MgCp2 adsorbed on bare monoclinic HfO2(-111), molecularly adsorbed at 0.76 per nm² / RPBE-D3//r2SCAN+rVV10 (remark: not checked against measurements; partly dissociated, with a bond stretched by over 18%) / adsorbate binding energy Eb (more negative = stronger binding) -1.97 eV
As1 Ga1, pair made of O incorporated on the As sublattice and Si incorporated on the Ga sublattice, charge -1, spin 1/2, about Cs symmetry, nucleus: Ga with 4 As at 2.46 to 2.48 Å, 4.48 Å from the atom with the most spin, mean of 2 alike / HSE06 (remark: this charge is never the stable one; the isotropic part lacks core polarization) / ⁶⁹Ga isotropic hyperfine coupling 164 MHz / dipolar hyperfine coupling T(⁶⁹Ga) (A∥ = A_iso + 2T) 5.77 MHz
(110) face of zinc-blende ZnS covered with one H₂S per outermost zinc atom, with one in three molecules dissociated into SH and H, band of the bend of SH bonded to Zn (one mode per cell) at the reacting site before the step S-H* + HfCl4 → S-HfCl3* + HCl, A_cell = 1.2 nm² / r2SCAN+rVV10 / harmonic frequency 562 1/cm / vibrational wavenumber in the harmonic approximation with hydrogen exchanged for deuterium 411 1/cm
Ge4 S3 Se1 [P1̄], Ni incorporated on the Ge sublattice, ordered compound, not a random alloy, Wyckoff site 2i, 3 × S at d_avg = 2.44 Å / DD-RSH-CAM (remark: this method missed its lab check) / stable dopant charge state q (the only one) 0.00 e